DFT results

Formula  Space group  Theory  net magnetization [μ_B/atom]
CaCu<sub>3</sub>O<sub>4</sub>  P4/mmm, no. 123  r2SCAN+U  0.0
BiBeRuO<sub>5</sub>  P-1, no. 2  r2SCAN meta-GGA  0.0
Zr<sub>5</sub>O<sub>3</sub>  Imm2, no. 44  r2SCAN meta-GGA  0.0
NiTiTe2  P3m1  r2SCAN+rVV10  0.0